Computed values

Compound  Case  Method  Remark  Result
reaction AlCpI* → Al(Cp)* + I* on Al/Rh-terminated RhAl(110)  -  optB88-vdW//rev-vdW-DF2  the same calculation in rev-vdW-DF2 missed its lab check; the barrier may be far too high, as the path may not begin at the reactant's lowest pose  intrinsic activation energy of the surface step, from the adsorbed reactant 0.30 eV
elementary step SiH2Cl2* → SiH2Cl* + Cl* on the Si-terminated (111) surface of CoSi2 at a preadsorbed Si coverage of 16.1 nm⁻²  surface cell area 1.12 nm²  r²SCAN+rVV10//rev-vdW-DF2  the same calculation in rev-vdW-DF2 missed its lab check on clean surfaces' barriers  intrinsic activation energy of the surface step, from the adsorbed reactant 0.79 eV; reverse activation energy relative to the separately adsorbed products 1.81 eV; apparent activation energy relative to the gas-phase reactant 0.45 eV